Al5SiAs2Sb4 (Cm, No. 8) (large pair separation) was studied in HSE06 hybrid DFT (remark: doubtful: it includes the strain energy of another functional's geometry), where its pair association energy (negative favors association) equals -0.151 eV.